DFT results

We ran HSE06 on Ge substituting for Nb (6-fold site) in Nb3B2 (P4/mbm) (1 in 18) and found that its energy of substitution is 3.88 eV.

When titanium incorporated on the vanadium sublattice in tetragonal MnV2O4 (I4_1/amd) (1 in 8) is calculated with GGA-PBEsol (remark: not the ground state), the energy of substitution is -1.94 eV.

We ran GGA-PBEsol on copper incorporated on the cadmium sublattice (4-fold site) in orthorhombic Cd2OS (Pnma) (1 in 16) (remark: doubtful) and found that its energy of substitution is 1.39 eV.

We ran HSE06 on selenium incorporated on the sulfur sublattice (site 2 of 4) in monoclinic Ag2ZnSiS4 (Pc) (1 in 16) (remark: doubtful: it includes the strain energy of another functional's geometry) and found that its energy of substitution is 0.22 eV.

We ran GGA-PBEsol on zinc incorporated on the cobalt sublattice (4-fold site) in hexagonal Co2P (1 in 18) and found that its energy of substitution is 1.44 eV.

When Re substituting for Mn (next to 12 Ni) in Mn2FeCo2Ni7 (P4mm) (1 in 8) is calculated with GGA-PBEsol, the energy of substitution is 0.23 eV.

We ran HSE06 on fluorine incorporated on the nitrogen sublattice (next to 6 Zr) in tetragonal ordered Hf0.25Zr0.75N (P4/mmm) (1 in 16) and found that its energy of substitution is 0.78 eV.

When bismuth incorporated on the tellurium sublattice (site 1 of 6) in monoclinic HgZn2Te3 (mercury zinc telluride) (Cm) (1 in 18) is calculated with AM05 (remark: doubtful: it includes the strain energy of another functional's geometry), the energy of substitution is 1.43 eV.

We ran GGA-PBEsol on silver incorporated on the lead sublattice in pyrite-type PbO2 (1 in 8) (remark: doubtful) and found that its energy of substitution is 3.98 eV.

We ran r²SCAN on Re substituting for Cu in SrCuO2 (Cmcm) (1 in 8) (remark: doubtful: the cells may be in different spin or electronic states, so their differences needn't come from the stated change) and found that its energy of substitution is 0.31 eV.

When Si substituting for W (12-fold site) in W (Pm-3n) (1 in 32) is calculated with r²SCAN (remark: doubtful), the energy of substitution is 0.24 eV.

We ran SevenNet-0 (machine-learned potential) on molybdenum incorporated on the vanadium sublattice (site 1 of 9) in triclinic V9Te8 (vanadium telluride) (P1) (1 in 18) and found that its energy of substitution is -0.01 eV.

We ran r²SCAN on Ga substituting for Al in NbCo3Ni3Al (Amm2) (1 in 4) and found that its energy of substitution is 0.69 eV.

We ran r²SCAN on niobium incorporated on the hafnium sublattice (site 1 of 2) in monoclinic Hf2WTiO8 (hafnium tungsten titanium oxide) (Pm) (1 in 4) (remark: doubtful) and found that its energy of substitution is 3.12 eV.

We ran r²SCAN on iodine incorporated on the tellurium sublattice in triclinic Pb3S2Te (P-1) (1 in 4) (remark: doubtful) and found that its energy of substitution is 0.21 eV.

We ran HSE06 on iron incorporated on the palladium sublattice (site 1 of 2) in D022 TaPd3 (I4/mmm) (1 in 27) (remark: doubtful) and found that its energy of substitution is 0.97 eV.

We ran PET-OMat-S (machine-learned potential) on lead incorporated on the yttrium sublattice in fergusonite YNbO4 (1 in 4) and found that its energy of substitution is 7.68 eV.

When lead incorporated on the titanium sublattice (next to 3 C) in trigonal Ti4Ga2CN (P-3m1) (1 in 16) is calculated with r²SCAN, the energy of substitution is 5.47 eV.

We ran r²SCAN on Zn substituting for In in Ba2In2O5 (C2/c) (1 in 8) and found that its energy of substitution is 1.91 eV.

We ran GGA-PBEsol on tungsten incorporated on the vanadium sublattice in tetragonal V4Al5 intermetallic (I4/mmm) (1 in 12) and found that its energy of substitution is 0.43 eV.

When Hf substituting for In (site 1 of 2) in InSb-IV (Cmcm) (1 in 12) is calculated with PET-OMAD-S (machine-learned potential), the energy of substitution is -0.12 eV.

We ran MACE-MPA-0 (machine-learned potential) on Rh substituting for Si (site 1 of 2) in B3Si (Imma) (1 in 8) and found that its energy of substitution is 0.27 eV.

We ran HSE06 on zinc incorporated on the gallium sublattice in tetragonal MgZrGa2 intermetallic (P4/mmm) (1 in 16) and found that its energy of substitution is 0.19 eV.

We ran HSE06+D3(BJ) on phosphorus incorporated on the oxygen sublattice (2-fold site) in orthorhombic CuSiO3 (Pmma) (1 in 18) (remark: not the ground state; doubtful: it includes the strain energy of another functional's geometry) and found that its energy of substitution is 5.89 eV.

We ran vdW-DF3-opt2 on lead incorporated on the calcium sublattice in hexagonal ordered Ba0.5Ca0.5S (P6_3/mmc) (1 in 8) and found that its energy of substitution is 3.39 eV.

We ran HSE06 on tin incorporated on the silver sublattice in B11 TiAg (P4/nmm) (1 in 16) and found that its energy of substitution is -0.25 eV.

When niobium incorporated on the zirconium sublattice in tetragonal HfZrMoZn intermetallic (P4mm) (1 in 8) is calculated with GGA-PBEsol, the energy of substitution is 0.23 eV.

We ran r2SCAN+SOC on hafnium incorporated on the zirconium sublattice in hexagonal Zr2GaN (zirconium gallium nitride) (P6_3/mmc) (1 in 16) and found that its energy of substitution is 0.11 eV.

We ran GGA-PBEsol on zirconium incorporated on the titanium sublattice (13-fold site) in hexagonal Ti6FeIn2 intermetallic (P-62m) (1 in 18) and found that its energy of substitution is 0.00 eV.

When Sb substituting for Si in CdSiN2 (I-42d) (1 in 8) is calculated with SevenNet-l3i5 (machine-learned potential), the energy of substitution is 4.73 eV.

We ran r²SCAN on indium incorporated on the zinc sublattice in trigonal YPdZn intermetallic (P31m) (1 in 9) and found that its energy of substitution is -0.35 eV.

When antimony incorporated on the bismuth sublattice in monoclinic La4Bi2AsN2 (C2/m) (1 in 6) is calculated with HSE06 (remark: doubtful: it includes the strain energy of another functional's geometry), the energy of substitution is -0.18 eV.